| compound | symmetry | case | theory | result |
|---|---|---|---|---|
| 2H-NbS2 | - | Mn substitutional on Nb, 1 in 8 | TASK | electronic DOS in a window of about ±0.4 eV centered on the Fermi energy 0.539 states/eV per atom; near-EF spin polarization -9.29 %; total spin magnetic moment of the cell 1.694 Bohr magnetons; highest spin magnetic moment among all atomic sites 3.252 Bohr magnetons |
| K3ScTa2O9 | P-3m1, No. 164 | - | HSE12s | electronic DOS in a window of about ±0.4 eV centered on the Fermi energy 0.459 states/eV per atom; GH 92.07 GPa; isotropic Young's modulus in the Voigt–Reuss–Hill (VRH) scheme 231.3 GPa; elastic stiffness coefficient c11 274.1 GPa; elastic stiffness coefficient c12 89.57 GPa; elastic stiffness coefficient c13 110.2 GPa |